Computed values

Crystal  Symmetry  Method  Remark  Result
tetragonal Ti$_{3}$Mn$_{2}$Ag  P4/mmm, No. 123  r²SCAN  -  ratio of absorption cross-section to particle volume for a small sphere suspended in water at wavelengths of 400 to 700 nm 8.7 μm²/μm³; ratio of absorption cross-section to particle volume for a small sphere suspended in water at wavelengths of 700 to 1350 nm 4.0 μm²/μm³
monoclinic LaIn$_{3}$Se$_{6}$  P2$_{1}$/m, No. 11  r2SCAN+rVV10  -  G 22.4 GPa; Young's modulus E 59.7 GPa; negative ratio of transverse to axial strain 0.33; crystallographic density D$_{x}$ 6.22 g/cm^3; bulk modulus B 59.0 GPa; universal anisotropy index A^U 0.50
dittmarite-type NH$_{4}$CoPO$_{4}$·H$_{2}$O  -  r2SCAN+U+rVV10  -  magnitude of the Co quadrupole coupling constant 103 MHz; highest-frequency Co NQR line 21.7 MHz; electric field gradient V$_{zz}$ at P -1.68 ×10²¹ V/m²; asymmetry parameter η of the P EFG tensor 0.83
triclinic Ni$_{2}$Mn$_{3}$V(PO$_{4}$)$_{6}$  P1, No. 1  r2SCAN+U shifted to the HSE06 gap  -  calculated onset–gap separation (E$_{onset}$ − E$_{gap}$) 0.20 eV; direct absorption onset at α = 10 μm⁻¹ 2.49 eV; direct-transition absorption coefficient α(589 nm) 0.00 per μm; ideal solar cell efficiency for a 0.5 μm thick absorber with direct absorption only 13.7 %
tetragonal BaAg$_{3}$In$_{4}$  P4/mmm, No. 123  r²SCAN  -  ratio of absorption cross-section to particle volume for a small sphere suspended in water at wavelengths of 400 to 700 nm 18 μm²/μm³; ratio of absorption cross-section to particle volume for a small sphere suspended in water at wavelengths of 700 to 1350 nm 3.1 μm²/μm³
orthorhombic WCr$_{3}$B$_{2}$  Fmm2, No. 42  r²SCAN  -  ratio of absorption cross-section to particle volume for a small sphere suspended in water at wavelengths of 400 to 700 nm 10 μm²/μm³; ratio of absorption cross-section to particle volume for a small sphere suspended in water at wavelengths of 700 to 1350 nm 4.0 μm²/μm³
trigonal ordered MgTe$_{0.2}$Se$_{0.8}$  P3m1, No. 156  r2SCAN+rVV10  -  slope of E$_{g}$ versus pressure 41.9 meV/GPa; calculated band gap volume deformation potential -1.99 eV; calculated change in the smallest direct energy gap per unit volumetric strain -1.99 eV; bulk modulus B 47.5 GPa
Ba2Rh2Sb  C2/c  r2SCAN+rVV10  -  interband imaginary permittivity ε″ at 0.5 eV 42; interband imaginary permittivity ε″ at 0.75 eV 31; interband imaginary permittivity ε″ at 1 eV 25; interband imaginary permittivity ε″ at 1.25 eV 23; interband imaginary permittivity ε″ at 1.5 eV 19; interband imaginary permittivity ε″ at 2 eV 17
hexagonal CaIrIn  P$\bar{6}$2m, No. 189  r²SCAN  -  interband imaginary permittivity ε″ at 0.5 eV 58; interband imaginary permittivity ε″ at 0.75 eV 34; interband imaginary permittivity ε″ at 1 eV 36; interband imaginary permittivity ε″ at 1.25 eV 35; interband imaginary permittivity ε″ at 1.5 eV 26; interband imaginary permittivity ε″ at 2 eV 20
monoclinic GdBrCl$_{2}$  C2/m, No. 12  r2SCAN+rVV10  -  site-averaged Gd spin moment (incl. induced contributions) 7 μB
monoclinic Fe$_{2}$Pt$_{5}$  C2/c, No. 15  r²SCAN  metallic, and in good metals electrons carry most of the heat  B/G ratio 3.41; compressional wave velocity 4.27 km/s; transverse speed of sound 1.96 km/s; average sound speed v$_{avg}$ 2.21 km/s; Debye temperature θ$_{D}$ 269 K; κ$_{min}$ 0.76 W m⁻¹ K⁻¹
monoclinic Ag$_{4}$Zn$_{2}$Ga$_{5}$  C2/m, No. 12  r²SCAN  -  bare plasma frequency ω$_{pl}$ 7.55 eV; root-mean-square Fermi velocity 11.3 ×10⁵ m/s; figure of merit ρ$_{0λ}$ 10.2 ×10⁻¹⁶ Ω m²; minimum plasma frequency 6.47 eV; largest principal value of ω$_{p}$ 8.08 eV; figure of merit ρλ along the optimal transport axis 8.92 ×10⁻¹⁶ Ω m²
orthorhombic Lu$_{2}$FeC$_{4}$  Ibam, No. 72  r²SCAN  -  elastic stiffness C44 61.1 GPa; elastic stiffness C55 82.6 GPa; elastic stiffness C66 46.5 GPa
tetragonal MnNiRuZn  P4mm, No. 99  r²SCAN  metallic, and in good metals electrons carry most of the heat  B/G ratio 2.13; compressional wave velocity 5.58 km/s; transverse speed of sound 3.00 km/s; average sound speed v$_{avg}$ 3.35 km/s; Debye temperature θ$_{D}$ 428 K; κ$_{min}$ 1.2 W m⁻¹ K⁻¹
hexagonal Ca$_{2}$ZrIr$_{3}$  P6$_{3}$/mmc, No. 194  r²SCAN  -  formation energy per atom -0.64 eV atom⁻¹
LaNiTeO6  C2  r2SCAN+U  -  number of electrons in occupied 5d states per La atom 1.0; lanthanum 5d band centre (filled states only, valence band top at zero) -3.36 eV; number of electrons in occupied 4f states per La atom 0.2; lanthanum 4f band centre (filled states only, valence band top at zero) -2.22 eV; number of electrons in occupied 3d states per Ni atom 8.0; nickel 3d band centre (filled states only, valence band top at zero) -3.34 eV